First-principles data

| compound | system | theory | remark | energy separation from the monolayer WS2 VBM up to the (+2/0) transition level [eV] |
|---|---|---|---|---|
| S_O near the amorphous HfO2/WS2 monolayer heterointerface | 0.7 Å into the amorphous HfO2 from interface 1, at a site bonded to 2 Hf | HISS | one site in one model; not converged with the cell's size; the same calculation in HSE06 missed its lab check | 0.82 |